Relaxed structures from a DFT study of the ligand transfer O* + TaF5 → O-TaF4* + F*, which hands F to a top In atom (originally bonded to 5 O) on bare bixbyite In2O3(111)

They can include metastable forms and reference structures, such as a clean host or a free molecule. Learned potentials proposed many of the starting structures, and made any amorphous part.

A slab (F5In48O72Ta), relaxed in r2SCAN+rVV10 with the first 40 atoms held:
126
Lattice="14.3236 0 0 -7.1618 12.4046 0 0 0 25" pbc="T T F"
O -0.072 6.263 6
O 1.769 9.211 6
O -1.705 9.331 6
O 3.417 6.011 6.369
O -3.668 6.436 6.37
O 0.243 12.359 6.369
O 10.505 0.03 6.508
O 8.788 2.981 6.468
O 1.933 3.287 6.508
O 5.347 3.3 6.468
O 7.343 6.12 6.468
O 9.039 9.083 6.508
In -0.003 8.268 6.784
In 6.966 1.944 6.857
In 9.152 5.06 6.857
In 5.36 5.396 6.857
In -1.804 5.543 6.966
In 3.259 8.071 6.965
In -1.463 11.191 6.966
In 10.611 2.016 7.104
In 3.6 2.203 7.105
In 1.517 5.307 7.093
In 7.267 8.181 7.105
In -3.327 8.433 7.094
In 1.802 11.065 7.093
In 0.326 2.225 7.333
In -5.4 11.005 7.333
In 5.066 11.575 7.333
O 1.904 0.682 7.372
O 12.775 1.308 7.37
O 6.798 10.41 7.373
O 5.116 0.781 7.595
O 11.085 4.04 7.595
O 5.277 7.579 7.595
O -0.346 4.232 7.854
O 3.665 9.989 7.854
O -3.326 10.585 7.854
O 1.596 7.308 8.069
O -1.633 7.364 8.07
O 0.03 10.133 8.069
O 7.223 2.204 8.948
O 8.805 5.141 8.948
O 5.446 5.051 8.954
O 10.522 1.808 9.227
O 3.464 2.391 9.232
O 7.49 8.209 9.243
O 1.93 4.87 9.369
O -3.916 8.289 9.357
O 1.973 11.632 9.368
O 0.313 1.986 9.474
O -5.603 11.142 9.464
O 5.289 11.676 9.474
In 5.358 1.3 9.74
In 2.041 0.824 9.805
In 12.58 1.36 9.815
In 10.532 3.983 9.752
In 5.608 7.131 9.76
In 6.863 10.227 9.858
In -0.003 4.141 9.971
In 7.157 4.126 9.963
In -3.583 10.322 9.969
In 3.568 10.336 9.977
In 1.735 6.913 10.122
In -2.048 7.452 10.133
In 0.276 10.445 10.132
In 8.721 1.138 10.175
In 3.792 4.289 10.189
In 8.977 6.953 10.166
O -0.312 6.272 10.474
O 1.864 9 10.492
O -1.6 9.545 10.537
O -3.256 12.388 10.527
O -1.93 3.39 10.574
O 5.197 9.055 10.59
O 6.841 0.073 10.685
O 10.86 5.866 10.699
O 3.807 6.472 10.712
O 5.509 3.111 10.98
O 8.87 3.208 10.977
O 7.096 6.044 10.964
O 1.628 0.842 11.896
O 12.715 0.955 11.864
O 7.201 10.577 11.937
O 0.336 4.019 12.094
O -3.924 10.144 12.071
O 3.484 10.68 12.104
O 9.062 0.687 12.332
O 3.226 4.235 12.335
O 9.207 7.428 12.293
O -1.929 7.568 12.532
In -0.339 6.044 12.611
O 1.535 6.948 12.561
In 2.054 9.096 12.635
O 0.326 10.248 12.615
In -1.849 9.659 12.732
In -3.765 12.298 12.724
In 7.09 0.088 12.817
In -1.526 2.959 12.847
In 10.73 6.058 12.842
In 3.704 6.255 12.844
In 5.323 9.595 12.842
In 8.62 9.35 12.945
In 11.06 0.189 12.984
In 1.799 2.729 12.972
In 14.292 0.012 13.11
In 8.971 2.867 13.081
In 5.177 3.203 13.085
In 7.349 6.264 13.066
O -1.87 11.678 13.306
O -1.931 4.967 13.438
O 6.836 8.248 13.39
O 3.652 1.848 13.544
O 6.992 2.154 13.455
O 8.983 4.952 13.467
O 5.518 5.269 13.476
O 3.776 8.238 13.451
O 10.911 2.244 13.578
O 0.077 1.971 13.93
O 5.414 11.452 13.933
O -5.273 11.308 14.13
F -2.994 9.681 14.717
F 8.965 8.896 15.101
Ta -4.484 10.568 15.777
F -3.364 12.028 16.037
F -5.932 11.126 16.794
F -3.857 9.527 17.211

A slab (F5In48O72Ta), relaxed in r2SCAN+rVV10 with the first 40 atoms held:
126
Lattice="14.3236 0 0 -7.1618 12.4046 0 0 0 25" pbc="T T F"
O -0.072 6.263 6
O 1.769 9.211 6
O -1.705 9.331 6
O 3.417 6.011 6.369
O -3.668 6.436 6.37
O 0.243 12.359 6.369
O 10.505 0.03 6.508
O 8.788 2.981 6.468
O 1.933 3.287 6.508
O 5.347 3.3 6.468
O 7.343 6.12 6.468
O 9.039 9.083 6.508
In -0.003 8.268 6.784
In 6.966 1.944 6.857
In 9.152 5.06 6.857
In 5.36 5.396 6.857
In -1.804 5.543 6.966
In 3.259 8.071 6.965
In -1.463 11.191 6.966
In 10.611 2.016 7.104
In 3.6 2.203 7.105
In 1.517 5.307 7.093
In 7.267 8.181 7.105
In -3.327 8.433 7.094
In 1.802 11.065 7.093
In 0.326 2.225 7.333
In -5.4 11.005 7.333
In 5.066 11.575 7.333
O 1.904 0.682 7.372
O 12.775 1.308 7.37
O 6.798 10.41 7.373
O 5.116 0.781 7.595
O 11.085 4.04 7.595
O 5.277 7.579 7.595
O -0.346 4.232 7.854
O 3.665 9.989 7.854
O -3.326 10.585 7.854
O 1.596 7.308 8.069
O -1.633 7.364 8.07
O 0.03 10.133 8.069
O 8.796 5.156 8.949
O 7.215 2.195 8.959
O 5.452 5.054 8.959
O 10.522 1.813 9.227
O 3.475 2.375 9.237
O 7.486 8.204 9.233
O 1.939 4.859 9.364
O -3.915 8.301 9.38
O 1.967 11.645 9.365
O 0.306 1.985 9.46
O -5.582 11.131 9.475
O 5.281 11.678 9.47
In 10.527 3.986 9.748
In 2.044 0.824 9.808
In 5.353 1.293 9.766
In 12.581 1.36 9.832
In 5.598 7.126 9.757
In 6.852 10.215 9.83
In 0.001 4.128 9.97
In 7.16 4.141 9.973
In -3.565 10.328 9.985
In 3.571 10.339 9.979
In 1.74 6.906 10.116
In -2.049 7.423 10.12
In 0.298 10.459 10.122
In 8.721 1.153 10.174
In 3.791 4.28 10.196
In 8.967 6.978 10.189
O -0.299 6.262 10.463
O 1.877 8.992 10.48
O -1.575 9.53 10.48
O -1.934 3.398 10.577
O 5.176 9.032 10.581
O -3.249 12.372 10.602
O 10.828 5.87 10.698
O 3.801 6.449 10.72
O 6.821 0.078 10.753
O 5.508 3.124 10.982
O 8.867 3.23 10.977
O 7.102 6.077 10.991
O 1.602 0.921 11.849
O 12.725 0.959 11.881
O 7.143 10.525 11.875
O 0.348 4.027 12.088
O 3.475 10.68 12.105
O -3.752 10.123 12.164
O 9.118 0.72 12.29
O 9.218 7.512 12.344
O 3.239 4.224 12.369
O -1.924 7.516 12.462
O 0.318 10.286 12.487
In -0.327 6.023 12.606
O 1.532 6.969 12.577
In 2.074 9.102 12.616
In -1.733 9.581 12.637
In 10.726 6.058 12.829
In -3.895 12.256 12.798
In 7.195 0.093 12.862
In -1.518 2.958 12.863
In 3.705 6.25 12.852
In 5.354 9.596 12.853
In 11.072 0.195 12.999
In 1.801 2.728 12.981
In 8.633 9.478 13.001
In 8.988 2.891 13.081
In 5.186 3.201 13.086
In 7.355 6.329 13.093
In 14.309 0 13.153
O 7.005 2.154 13.432
O -1.934 4.969 13.44
O 3.806 8.236 13.433
O 3.677 1.804 13.532
O 8.979 4.983 13.467
O 5.537 5.283 13.472
O 10.915 2.26 13.599
O 6.919 8.313 13.584
O -1.877 11.677 13.644
O 0.078 2 13.946
O -5.473 11.356 13.919
O 5.396 11.448 13.94
F -1.368 9.458 14.817
F 0.319 11.803 14.968
Ta -1.553 11.345 15.568
F -3.309 10.897 15.96
F 5.409 0.687 16.152
F -0.722 10.62 17.069

A slab (F5In48O72Ta), relaxed in r2SCAN+rVV10 with the first 40 atoms held:
126
Lattice="14.3236 0 0 -7.1618 12.4046 0 0 0 25" pbc="T T F"
O -0.072 6.263 6
O 1.769 9.211 6
O -1.705 9.331 6
O 3.417 6.011 6.369
O -3.668 6.436 6.37
O 0.243 12.359 6.369
O 10.505 0.03 6.508
O 8.788 2.981 6.468
O 1.933 3.287 6.508
O 5.347 3.3 6.468
O 7.343 6.12 6.468
O 9.039 9.083 6.508
In -0.003 8.268 6.784
In 6.966 1.944 6.857
In 9.152 5.06 6.857
In 5.36 5.396 6.857
In -1.804 5.543 6.966
In 3.259 8.071 6.965
In -1.463 11.191 6.966
In 10.611 2.016 7.104
In 3.6 2.203 7.105
In 1.517 5.307 7.093
In 7.267 8.181 7.105
In -3.327 8.433 7.094
In 1.802 11.065 7.093
In 0.326 2.225 7.333
In -5.4 11.005 7.333
In 5.066 11.575 7.333
O 1.904 0.682 7.372
O 12.775 1.308 7.37
O 6.798 10.41 7.373
O 5.116 0.781 7.595
O 11.085 4.04 7.595
O 5.277 7.579 7.595
O -0.346 4.232 7.854
O 3.665 9.989 7.854
O -3.326 10.585 7.854
O 1.596 7.308 8.069
O -1.633 7.364 8.07
O 0.03 10.133 8.069
O 7.213 2.201 8.96
O 5.443 5.044 8.965
O 8.806 5.149 8.952
O 10.514 1.815 9.23
O 3.481 2.383 9.237
O 7.487 8.213 9.231
O 1.93 4.857 9.384
O -3.916 8.299 9.358
O 1.977 11.642 9.365
O 0.308 1.988 9.477
O -5.597 11.162 9.477
O 5.275 11.677 9.462
In 5.352 1.291 9.757
In 12.575 1.359 9.821
In 10.522 3.99 9.751
In 5.593 7.118 9.762
In 6.846 10.221 9.824
In 2.046 0.849 9.858
In -0.01 4.142 9.975
In 7.156 4.135 9.976
In -3.585 10.336 9.964
In 3.575 10.334 9.974
In 1.736 6.904 10.12
In -2.053 7.446 10.116
In 0.307 10.453 10.115
In 8.716 1.142 10.19
In 3.791 4.265 10.22
In 8.97 6.98 10.174
O -0.317 6.291 10.484
O 1.87 8.99 10.486
O -1.572 9.536 10.478
O -1.94 3.404 10.572
O 5.176 9.024 10.578
O -3.253 12.377 10.589
O 6.827 0.059 10.704
O 10.844 5.888 10.706
O 3.789 6.43 10.733
O 5.514 3.106 11.018
O 8.864 3.217 10.982
O 7.115 6.079 10.963
O 1.731 1.017 11.942
O 12.708 0.956 11.863
O 7.118 10.575 11.866
O 0.319 4.076 12.094
O -3.847 10.071 12.079
O 3.483 10.685 12.088
O 9.04 0.682 12.339
O 9.198 7.501 12.336
O 3.284 4.139 12.405
In -0.349 6.061 12.627
O 1.541 6.949 12.582
O -1.919 7.593 12.579
In 2.084 9.101 12.623
In -1.767 9.669 12.613
O 0.35 10.263 12.585
In 7.054 0.086 12.835
In -1.566 2.971 12.838
In 10.704 6.073 12.838
In -3.857 12.194 12.812
In 3.674 6.249 12.867
In 5.342 9.617 12.856
In 11.051 0.196 12.979
In 8.602 9.492 12.964
In 1.72 2.833 13.077
In 8.954 2.879 13.085
In 5.251 3.309 13.141
In 7.367 6.369 13.067
In 14.306 0.017 13.173
O 6.983 2.142 13.444
O -1.962 4.988 13.43
O 5.543 5.392 13.379
O 3.801 8.246 13.44
O -1.903 11.607 13.399
O 8.958 4.979 13.456
O 10.882 2.256 13.573
O 6.913 8.348 13.57
O 3.719 1.743 13.854
O -0.012 2.001 13.923
O -5.471 11.349 13.913
O 5.377 11.466 13.944
F 2.315 3.501 15.127
F 5.009 3.39 15.363
Ta 3.587 2.068 15.804
F 2.134 0.937 16.037
F 4.861 0.798 16.278
F 3.48 2.941 17.453

A slab (F5In48O72Ta), relaxed in r2SCAN+rVV10 with the first 40 atoms held:
126
Lattice="14.3236 0 0 -7.1618 12.4046 0 0 0 25" pbc="T T F"
O -0.072 6.263 6
O 1.769 9.211 6
O -1.705 9.331 6
O 3.417 6.011 6.369
O -3.668 6.436 6.37
O 0.243 12.359 6.369
O 10.505 0.03 6.508
O 8.788 2.981 6.468
O 1.933 3.287 6.508
O 5.347 3.3 6.468
O 7.343 6.12 6.468
O 9.039 9.083 6.508
In -0.003 8.268 6.784
In 6.966 1.944 6.857
In 9.152 5.06 6.857
In 5.36 5.396 6.857
In -1.804 5.543 6.966
In 3.259 8.071 6.965
In -1.463 11.191 6.966
In 10.611 2.016 7.104
In 3.6 2.203 7.105
In 1.517 5.307 7.093
In 7.267 8.181 7.105
In -3.327 8.433 7.094
In 1.802 11.065 7.093
In 0.326 2.225 7.333
In -5.4 11.005 7.333
In 5.066 11.575 7.333
O 1.904 0.682 7.372
O 12.775 1.308 7.37
O 6.798 10.41 7.373
O 5.116 0.781 7.595
O 11.085 4.04 7.595
O 5.277 7.579 7.595
O -0.346 4.232 7.854
O 3.665 9.989 7.854
O -3.326 10.585 7.854
O 1.596 7.308 8.069
O -1.633 7.364 8.07
O 0.03 10.133 8.069
O 7.21 2.183 8.949
O 5.447 5.052 8.98
O 8.827 5.155 8.955
O 10.532 1.826 9.236
O 3.484 2.394 9.249
O 7.47 8.182 9.252
O 1.961 11.648 9.321
O 1.954 4.872 9.39
O -3.936 8.289 9.381
O 0.32 2.008 9.46
O -5.604 11.148 9.463
O 5.291 11.692 9.465
In 2.044 0.837 9.833
In 5.347 1.266 9.751
In 12.594 1.388 9.809
In 10.524 4.001 9.776
In 5.599 7.113 9.816
In 6.853 10.213 9.814
In 7.168 4.11 9.943
In 3.563 10.36 9.94
In 0.021 4.153 9.974
In -3.612 10.325 9.982
In 1.748 6.932 10.115
In -2.057 7.44 10.115
In 0.289 10.443 10.103
In 8.719 1.134 10.167
In 8.952 6.98 10.228
In 3.811 4.284 10.255
O -0.302 6.31 10.496
O 1.872 9.018 10.497
O -1.592 9.524 10.492
O -1.918 3.455 10.575
O 5.163 9.053 10.567
O -3.263 12.361 10.581
O 6.83 0.034 10.692
O 3.776 6.457 10.744
O 10.815 5.923 10.76
O 5.532 3.072 11.011
O 8.849 3.197 10.973
O 7.148 5.995 10.993
O 12.783 1.023 11.844
O 1.636 0.942 11.88
O 7.155 10.494 11.871
O 3.465 10.789 12.018
O 0.449 4.089 12.08
O -3.905 10.047 12.103
O 9.082 0.672 12.279
O 3.441 4.241 12.5
O 9.049 7.504 12.517
In -0.284 6.072 12.631
O 1.553 7.044 12.598
O -1.926 7.584 12.598
In 2.095 9.196 12.64
In -1.827 9.653 12.625
O 0.325 10.242 12.585
In 5.295 9.83 12.748
In -3.867 12.202 12.841
In -0.062 12.365 12.824
In 11.077 0.296 12.932
In -1.488 3.004 12.854
In 10.781 6.095 12.887
In 3.6 6.338 12.907
In 1.842 2.765 13.016
In 8.951 2.787 13.076
In 5.201 2.905 13.103
In 7.519 6.02 13.11
In 8.567 9.508 13.12
In 0.016 0.073 13.184
O 5.614 6.778 13.281
O 9.195 4.844 13.414
O -1.913 11.564 13.41
O 7.029 1.915 13.49
O 10.929 2.303 13.544
O -1.854 5.006 13.454
O 3.818 8.457 13.48
O 3.61 1.747 13.643
F 6.357 4.382 13.927
O 5.381 11.619 13.9
O 0.095 2.074 13.952
O -5.479 11.392 13.969
O 6.701 8.978 14.191
F 3.927 6.411 15.096
F 7.375 6.745 15.125
Ta 5.539 7.71 15.062
F 4.606 9.151 15.831
F 5.754 7.124 16.825

A slab (F5In48O72Ta), relaxed in r2SCAN+rVV10 with the first 40 atoms held:
126
Lattice="14.3236 0 0 -7.1618 12.4046 0 0 0 25" pbc="T T F"
O -0.072 6.263 6
O 1.769 9.211 6
O -1.705 9.331 6
O 3.417 6.011 6.369
O -3.668 6.436 6.37
O 0.243 12.359 6.369
O 10.505 0.03 6.508
O 8.788 2.981 6.468
O 1.933 3.287 6.508
O 5.347 3.3 6.468
O 7.343 6.12 6.468
O 9.039 9.083 6.508
In -0.003 8.268 6.784
In 6.966 1.944 6.857
In 9.152 5.06 6.857
In 5.36 5.396 6.857
In -1.804 5.543 6.966
In 3.259 8.071 6.965
In -1.463 11.191 6.966
In 10.611 2.016 7.104
In 3.6 2.203 7.105
In 1.517 5.307 7.093
In 7.267 8.181 7.105
In -3.327 8.433 7.094
In 1.802 11.065 7.093
In 0.326 2.225 7.333
In -5.4 11.005 7.333
In 5.066 11.575 7.333
O 1.904 0.682 7.372
O 12.775 1.308 7.37
O 6.798 10.41 7.373
O 5.116 0.781 7.595
O 11.085 4.04 7.595
O 5.277 7.579 7.595
O -0.346 4.232 7.854
O 3.665 9.989 7.854
O -3.326 10.585 7.854
O 1.596 7.308 8.069
O -1.633 7.364 8.07
O 0.03 10.133 8.069
O 7.22 2.189 8.957
O 5.456 5.051 8.991
O 8.809 5.154 8.969
O 10.523 1.832 9.24
O 3.461 2.379 9.233
O 7.479 8.203 9.235
O 1.962 11.65 9.331
O 1.957 4.868 9.38
O -3.925 8.289 9.375
O 0.313 2 9.463
O -5.598 11.146 9.46
O 5.284 11.699 9.465
In 5.354 1.234 9.731
In 2.043 0.83 9.831
In 12.584 1.393 9.813
In 10.515 4.003 9.781
In 5.592 7.123 9.798
In 6.853 10.222 9.796
In 3.562 10.368 9.945
In 0.023 4.146 9.974
In 7.154 4.127 10.021
In -3.6 10.323 9.978
In 1.759 6.922 10.108
In -2.05 7.432 10.115
In 0.299 10.437 10.107
In 8.711 1.142 10.183
In 3.809 4.259 10.233
In 8.955 6.989 10.212
O -0.289 6.305 10.497
O 1.885 9.006 10.498
O 5.167 9.063 10.548
O -1.579 9.514 10.495
O -1.92 3.458 10.579
O -3.262 12.354 10.58
O 6.831 0.018 10.718
O 10.822 5.921 10.757
O 3.782 6.43 10.759
O 5.493 3.001 10.963
O 8.847 3.213 10.997
O 7.126 6.095 11.009
O 1.641 0.922 11.883
O 12.756 1.022 11.852
O 7.156 10.538 11.852
O 3.455 10.781 12.043
O 0.465 4.078 12.074
O -3.894 10.046 12.093
O 9.06 0.697 12.292
O 3.447 4.172 12.49
O 9.094 7.531 12.481
In -0.275 6.054 12.631
O 1.553 7.029 12.62
O -1.912 7.569 12.595
In 2.135 9.153 12.637
In -1.811 9.634 12.626
O 0.354 10.204 12.614
In 5.308 9.839 12.731
In -3.863 12.175 12.847
In -1.508 2.999 12.858
In -3.512 6.088 12.893
In 3.547 6.256 12.912
In -0.041 12.325 12.86
In 11.051 0.309 12.953
In 1.842 2.739 13.015
F 6.827 4.169 12.97
In 5.224 2.822 13.054
In 8.879 2.856 13.109
In 7.551 6.163 13.135
In 8.566 9.509 13.067
In 0.009 0.071 13.165
O 3.925 8.345 13.348
O -1.911 11.531 13.418
O 10.887 2.326 13.535
O 9.23 4.926 13.501
O -1.826 4.995 13.471
O 5.504 6.232 13.634
O 3.615 1.717 13.658
O 7.002 1.82 13.654
O 0.086 2.064 13.946
O 6.676 8.663 13.908
O 5.379 11.61 13.898
O -5.497 11.363 13.969
Ta 5.468 7.575 15.065
F 3.663 6.625 15.19
F 7.348 6.713 15.236
F 4.726 9.202 15.674
F 5.603 7.065 16.854

A slab (F5In48O72Ta), relaxed in r2SCAN+rVV10 with the first 40 atoms held:
126
Lattice="14.3236 0 0 -7.1618 12.4046 0 0 0 25" pbc="T T F"
O -0.072 6.263 6
O 1.769 9.211 6
O -1.705 9.331 6
O 3.417 6.011 6.369
O -3.668 6.436 6.37
O 0.243 12.359 6.369
O 10.505 0.03 6.508
O 8.788 2.981 6.468
O 1.933 3.287 6.508
O 5.347 3.3 6.468
O 7.343 6.12 6.468
O 9.039 9.083 6.508
In -0.003 8.268 6.784
In 6.966 1.944 6.857
In 9.152 5.06 6.857
In 5.36 5.396 6.857
In -1.804 5.543 6.966
In 3.259 8.071 6.965
In -1.463 11.191 6.966
In 10.611 2.016 7.104
In 3.6 2.203 7.105
In 1.517 5.307 7.093
In 7.267 8.181 7.105
In -3.327 8.433 7.094
In 1.802 11.065 7.093
In 0.326 2.225 7.333
In -5.4 11.005 7.333
In 5.066 11.575 7.333
O 1.904 0.682 7.372
O 12.775 1.308 7.37
O 6.798 10.41 7.373
O 5.116 0.781 7.595
O 11.085 4.04 7.595
O 5.277 7.579 7.595
O -0.346 4.232 7.854
O 3.665 9.989 7.854
O -3.326 10.585 7.854
O 1.596 7.308 8.069
O -1.633 7.364 8.07
O 0.03 10.133 8.069
O 7.25 2.178 8.944
O 5.453 5.055 8.958
O 8.809 5.165 8.951
O 10.533 1.812 9.224
O 3.494 2.367 9.224
O 7.474 8.203 9.241
O 1.928 4.854 9.367
O -3.923 8.295 9.361
O 1.979 11.638 9.36
O 0.303 1.993 9.475
O -5.596 11.176 9.49
O 5.278 11.677 9.474
In 5.383 1.276 9.747
In 10.533 4.001 9.749
In 12.58 1.358 9.83
In 5.559 7.102 9.799
In 6.848 10.212 9.836
In 2.041 0.879 9.857
In 7.182 4.135 9.952
In -0.02 4.156 9.964
In -3.588 10.321 9.954
In 3.575 10.334 9.981
In 1.746 6.896 10.138
In -2.058 7.443 10.117
In 0.308 10.443 10.11
In 8.739 1.145 10.171
In 3.803 4.251 10.181
In 8.954 6.984 10.196
O -0.335 6.289 10.475
O 1.878 9.001 10.477
O -1.577 9.541 10.498
O -1.945 3.399 10.573
O 5.169 9.019 10.586
O -3.255 12.372 10.567
O 6.841 0.044 10.739
O 10.833 5.897 10.719
O 3.779 6.363 10.822
O 5.585 3.083 10.938
O 8.891 3.228 10.97
O 7.096 6.063 10.991
O 12.765 0.975 11.885
O 7.127 10.56 11.879
O 1.76 1.132 11.968
O 0.283 4.091 12.069
O -3.823 10.082 12.089
O 3.493 10.662 12.12
O 9.148 0.694 12.277
O 3.372 3.893 12.274
O 9.179 7.513 12.344
O 1.495 6.979 12.488
In -0.36 6.068 12.639
O -1.935 7.599 12.598
In 2.1 9.066 12.62
In -1.766 9.663 12.637
O 0.334 10.249 12.594
In -3.909 12.219 12.677
In -1.551 2.992 12.844
In 7.238 0.031 12.851
In 10.688 6.093 12.852
In 5.327 9.57 12.877
In 11.102 0.188 12.993
In 5.302 3.228 13.034
In 3.513 6.076 13.022
In 8.599 9.485 12.982
In 9.008 2.897 13.074
In 7.302 6.33 13.094
In 0.009 0.048 13.178
In 1.698 3.003 13.158
O 7.052 2.147 13.374
O -1.977 4.998 13.435
O 3.793 8.155 13.426
O -1.946 11.67 13.444
O 8.944 4.991 13.463
O 5.49 5.279 13.478
O 10.921 2.254 13.591
O 6.908 8.324 13.594
O 4.223 1.508 13.933
O -5.445 11.379 13.887
O 5.421 11.455 13.943
O 0.044 2.05 13.974
F 2.172 4.867 14.302
F -0.082 12.342 15.025
Ta 5.083 0.369 15.258
F -2.103 11.003 15.935
F 3.521 0.502 16.263
F 5.863 1.724 16.267

A slab (F5In48O72Ta), relaxed in r2SCAN+rVV10 with the first 40 atoms held:
126
Lattice="14.3236 0 0 -7.1618 12.4046 0 0 0 25" pbc="T T F"
O -0.072 6.263 6
O 1.769 9.211 6
O -1.705 9.331 6
O 3.417 6.011 6.369
O -3.668 6.436 6.37
O 0.243 12.359 6.369
O 10.505 0.03 6.508
O 8.788 2.981 6.468
O 1.933 3.287 6.508
O 5.347 3.3 6.468
O 7.343 6.12 6.468
O 9.039 9.083 6.508
In -0.003 8.268 6.784
In 6.966 1.944 6.857
In 9.152 5.06 6.857
In 5.36 5.396 6.857
In -1.804 5.543 6.966
In 3.259 8.071 6.965
In -1.463 11.191 6.966
In 10.611 2.016 7.104
In 3.6 2.203 7.105
In 1.517 5.307 7.093
In 7.267 8.181 7.105
In -3.327 8.433 7.094
In 1.802 11.065 7.093
In 0.326 2.225 7.333
In -5.4 11.005 7.333
In 5.066 11.575 7.333
O 1.904 0.682 7.372
O 12.775 1.308 7.37
O 6.798 10.41 7.373
O 5.116 0.781 7.595
O 11.085 4.04 7.595
O 5.277 7.579 7.595
O -0.346 4.232 7.854
O 3.665 9.989 7.854
O -3.326 10.585 7.854
O 1.596 7.308 8.069
O -1.633 7.364 8.07
O 0.03 10.133 8.069
O 7.211 2.215 8.946
O 8.807 5.153 8.944
O 5.438 5.053 8.952
O 10.529 1.813 9.229
O 3.469 2.397 9.235
O 7.481 8.203 9.241
O 1.926 4.868 9.382
O -3.921 8.303 9.359
O 1.973 11.632 9.358
O 0.331 1.983 9.498
O -5.614 11.159 9.47
O 5.276 11.682 9.47
In 5.349 1.277 9.743
In 12.589 1.354 9.827
In 10.532 3.992 9.75
In 5.599 7.125 9.764
In 6.849 10.223 9.845
In 2.06 0.823 9.865
In 7.163 4.135 9.938
In -0.021 4.154 9.958
In -3.59 10.346 9.989
In 3.56 10.335 9.97
In 1.731 6.913 10.122
In -2.056 7.468 10.13
In 0.272 10.445 10.129
In 8.726 1.145 10.154
In 3.789 4.283 10.18
In 8.974 6.968 10.166
O -0.316 6.285 10.464
O 1.858 8.993 10.495
O -1.601 9.552 10.531
O -3.259 12.393 10.545
O -1.934 3.389 10.574
O 5.164 9.034 10.568
O 6.868 0.084 10.659
O 10.852 5.872 10.7
O 3.8 6.427 10.742
O 5.505 3.123 10.976
O 8.867 3.217 10.967
O 7.086 6.034 10.967
O 12.745 0.969 11.885
O 7.126 10.58 11.895
O 1.761 0.911 12.01
O 0.314 4.063 12.073
O -3.944 10.134 12.083
O 3.472 10.695 12.088
O 9.07 0.715 12.326
O 9.183 7.441 12.291
O 3.26 4.169 12.424
O -1.936 7.569 12.505
In -0.36 6.072 12.604
O 1.537 6.935 12.57
In 2.048 9.109 12.637
O 0.329 10.251 12.612
In -1.86 9.667 12.73
In 7.117 0.097 12.789
In -1.544 2.977 12.845
In 10.722 6.089 12.845
In 5.308 9.616 12.831
In 3.678 6.274 12.867
In 11.061 0.198 12.981
In 1.733 2.802 12.956
In 5.31 3.329 13.048
In 8.569 9.36 12.98
In -3.837 12.181 12.965
In 8.991 2.889 13.07
In 7.366 6.304 13.062
O -1.848 11.719 13.158
In 7.129 12.396 13.175
O -1.943 4.982 13.436
O 6.795 8.252 13.402
O 7.002 2.183 13.454
O 8.976 4.966 13.467
O 5.513 5.345 13.507
O 3.76 8.258 13.456
F 3.787 1.931 13.607
O 10.913 2.254 13.58
O 0.08 2.013 13.937
O 5.371 11.463 13.95
O -5.573 11.219 14.026
F -2.95 9.633 14.631
F 9.058 8.935 15.116
O -3.596 12.192 15.247
Ta -4.408 10.69 15.744
F -5.818 11.25 16.833
F -3.445 10.056 17.226
